DFT results

At the r2SCAN level, the (1 0 0) surface plane of filled skutterudite YFe₄P₁₂ (top layer 4 P, then 4 Fe and, on the other side, top layer YP₄, then 4 P) shows a mean E_surf of 1.42 J/m^2 and an average of the principal surface stresses (mean of both faces, tension positive) of 0.0 N/m. At the r2SCAN level, the (101̄1) surface plane of AlGeP in P3m1, trigonal (top layer Ge, then Al and, on the other side, top layer Al, then P) shows a mean E_surf of 1.35 J/m^2 and an average of the principal surface stresses (mean of both faces, tension positive) of 0.5 N/m. At the r2SCAN level, the (0 1 1) surface plane of Sc₃Mg₄Al in Immm, orthorhombic (top layer a half layer of Mg, then Sc and Mg and, on the other side, top layer a half layer of Mg, then Mg, Sc and Al) shows a mean E_surf of 1.12 J/m^2 and an average of the principal surface stresses (mean of both faces, tension positive) of 1.1 N/m. At the r2SCAN+U level, the (0 0 1) surface plane of Ca₃Mn₂Si₃O₁₂ in I4₁/a, tetragonal (top layer a half layer of CaSi, then O) shows a mean E_surf of 1.43 J/m^2, an offset of occupied surface levels above the VB edge of 0.33 eV, an offset of the empty surface band minimum below the bulk CBM of 0.55 eV and an average of the principal surface stresses (mean of both faces, tension positive) of 1.6 N/m. According to r2SCAN, the (0 0 1) surface plane of BaSrAg₂ in Amm2, orthorhombic (top layer Sr, then Ag and, on the other side, top layer Ba, then Ag) has a mean E_surf of 0.36 J/m^2 and an average of the principal surface stresses (mean of both faces, tension positive) of 0.5 N/m. At the r2SCAN+U level, the (0 1 0) surface plane of AgCoF₅ in C2/c, monoclinic (top layer a half layer of Ag₂Co₂, then 2 F) shows a mean E_surf of 0.67 J/m^2, an offset of the empty surface band minimum below the bulk CBM of 0.59 eV and an average of the principal surface stresses (mean of both faces, tension positive) of 0.1 N/m. At the r2SCAN level, the (101̄1) surface plane of Ca₄PdO₆ in R3̄c, rhombohedral (top layer O, then 2 Ca and, on the other side, top layer Ca, then O) shows a mean E_surf of 1.31 J/m^2, an offset of occupied surface levels above the VB edge of 0.42 eV, an offset of the empty surface band minimum below the bulk CBM of 0.83 eV and an average of the principal surface stresses (mean of both faces, tension positive) of 0.7 N/m. At the r2SCAN level, the (1 1 0) surface plane of Zr₃TiO in Pm3̄m, cubic (top layer 2 Zr, then ZrTiO and, on the other side, top layer ZrTiO, then 2 Zr) shows a mean E_surf of 2.05 J/m^2 and an average of the principal surface stresses (mean of both faces, tension positive) of 1.8 N/m. According to r2SCAN, the (001) surface of Zr8O3N in C2/m (ending in 2 O over 2 Zr and, on the other side, ending in 2 Zr over 2 Zr and ON) has a mean E_surf of 1.88 J/m^2 and an average of the principal surface stresses (mean of both faces, tension positive) of 0.4 N/m. At the r2SCAN level, the (1 1 0) surface plane of NdCoC₂ in Cc, monoclinic (top layer Nd, then Co and, on the other side, top layer Nd, then C) shows a mean E_surf of 1.87 J/m^2 and an average of the principal surface stresses (mean of both faces, tension positive) of 0.9 N/m. According to r2SCAN, the (1 0 0) surface plane of Co₄Pt₅ in I4/mmm, tetragonal (top layer 3 Pt, then Co₂Pt and, on the other side, top layer Co₂Pt, then Co₂Pt) has a mean E_surf of 2.11 J/m^2 and an average of the principal surface stresses (mean of both faces, tension positive) of 2.1 N/m. At the r2SCAN level, the (0 2 1) surface plane of Y₅Mg₁₃Cu₅ in Cmcm, orthorhombic (top layer Mg, then Mg, Mg (out of YMg₂Cu), Mg, Cu, Mg, YMg, YMgCu (out of YMg₂Cu) and Mg and, on the other side, top layer Mg, then Mg, Mg (out of YMg₂Cu), Mg, Cu, YMg, YMgCu (out of YMg₂Cu) and Mg) shows a mean E_surf of 1.04 J/m^2 and an average of the principal surface stresses (mean of both faces, tension positive) of 0.4 N/m.